- a Si dangling bond (backed by two Si and one O) near the interface of HfSiO4 on Si(001), 0.6 Å into the Si from interface 2, the lower (001) face of Si against HfSiO4, total charge -1, reaction: Si-H + H in a bond of the channel → bare Si + H2: HSE06 (remark: one path at one site in one model; the bonds that change differ from those named; this method missed its lab check) ΔE‡ (forward) 1.30 eV, activation energy of the reverse reaction 0.47 eV, ΔE = E_final − E_initial 0.83 eV